DFT results

PBE run on orthorhombic PtPdCo2 (Pmmm) finished: volume = 13.4 Å³/atom
RPBE run on luzonite-type InGa3As4 finished: volume = 26.0 Å³/atom
rev-vdW-DF2 run on trigonal WTiSeTe3 (P3m1) (remark: without LO-TO splitting) finished: highest zone-center phonon = 299 cm-1
PBE run on rhombohedral Ru2IrNiSi8 (R3m) finished: density of states within about 0.4 eV of the Fermi level = 0.393 states/eV per atom
PBE+D3 run on monoclinic Ag3AsS3 (silver thioarsenite) (C2/c), [001] axis strained uniaxially by -2% finished: hole mass (harmonic mean over directions) = 1.341 m_e
SevenNet-l3i5 (machine-learned potential) run on trigonal Ta5WN6 (P-31m) finished: bulk modulus = 340 GPa
rev-vdW-DF2 run on trigonal MnBr2 (manganese(II) bromide) (P-3m1) (remark: not the ground state) finished: shear modulus (Hill average) = 11.28 GPa, Young's modulus (Hill average) = 28.84 GPa, elastic constant C11 = 56.75 GPa, elastic constant C12 = 18.81 GPa, elastic constant C13 = 9.39 GPa, elastic constant C33 = 25.48 GPa
PET-OMAD-S+D3(BJ) (machine-learned potential) run on hexagonal AlBNSb (P-6m2) finished: shear modulus (Hill average) = 22.52 GPa, Young's modulus (Hill average) = 62.75 GPa, elastic constant C11 = 304.5 GPa, elastic constant C12 = 188.8 GPa, elastic constant C13 = 62.05 GPa, elastic constant C33 = 53.49 GPa
PBE+D3(BJ) run on monoclinic ZrSnS4 (P2/m) finished: bulk modulus = 36 GPa
PBE+D3(BJ) run on 1T-tantalum diselenide, under 2 GPa finished: lowest optical phonon at the zone centre (negative if imaginary) = 160.4 cm⁻¹
PET-OMAD-S (machine-learned potential) run on MgZn2O3 (P63mc), +1.6% uniaxial strain along [1-100] finished: energy relative to the unstrained cell = 1.088 meV/atom, uniaxial stress, positive in tension = 1.884 GPa
MACE-MPA-0 (machine-learned potential) run on orthorhombic MgZnSiO4 (Imma), biaxially strained by +0.8% in the (001) plane finished: volume = 10.2 Å³/atom